When AlNb2Mo3 intermetallic in P2/m is calculated with SG4, the atomic volume is 15.9 Å³ per atom.